{"compound": "HF2⁻ attack on a Sn(OH)F2-OSn(OH)3 cluster representing SnO2 with Sn–O bond rupture in aqueous medium", "system": "3 further explicit waters, etchant at 1 mol/L, a path on which the metal first binds the new group", "method": "PBE0-D3(BJ)/SMD//B3LYP-D4", "remark": "this method missed its lab check; includes the metal's uptake of water; the metal may hold too few waters; forms with a further bridge, which can be much lower, were left out", "Gibbs energy of the reactant complex relative to the separated reactants (25 °C) [kJ/mol]": -124.6, "Gibbs energy of the first transition state relative to the separated reactants (Sn-F forms and H transfer, 25 °C) [kJ/mol]": -89.0, "Gibbs energy of the first intermediate relative to the separated reactants (with the bond whole and a new group other than water on the metal, 25 °C) [kJ/mol]": -155.4, "Gibbs energy of the second transition state relative to the separated reactants (Sn-F forms, Sn-O breaks and H transfer, 25 °C) [kJ/mol]": -81.9, "Gibbs energy of the second intermediate relative to the separated reactants (with the bond whole and a new group other than water on the metal, 25 °C) [kJ/mol]": -171.6, "Gibbs energy of the third transition state relative to the separated reactants (Sn-O forms and Sn-O breaks, 25 °C) [kJ/mol]": -85.8}
{"compound": "B-O hydrolysis step in the dissolution of borosilicate glass by liquid water (cluster model B(OH)2-OSi(OH)3)", "system": "1 further explicit water, in pure water, associative path", "method": "DLPNO-CCSD(T)/CBS//B3LYP-D4 plus ωB97M-V/SMD solvation", "remark": "this method missed its lab check", "Gibbs energy of the reactant complex relative to the separated reactants (25 °C) [kJ/mol]": 14.4, "Gibbs energy of the first transition state relative to the separated reactants (B-O forms, 25 °C) [kJ/mol]": 45.4, "Gibbs energy of the intermediate relative to the separated reactants (adduct, 25 °C) [kJ/mol]": 44.6, "Gibbs energy of the second transition state relative to the separated reactants (B-O breaks and 2 H transfers, 25 °C) [kJ/mol]": 91.8, "Gibbs energy of the product complex relative to the separated reactants (25 °C) [kJ/mol]": 18.9}